* interstitial O at the interface between SiO2 and Si0.75Ge0.25(001) strained to the Si lattice, 1.8 Å into the Si0.75Ge0.25 from interface 1, bonded to 2 Si at charge 0, bonded to 2 Si at charge -2: TASK (remark: one site in one model; shallow levels aren't counted; the defect moves or rebonds away from this site) stable charge across the gap of Si0.75Ge0.25 0.00 e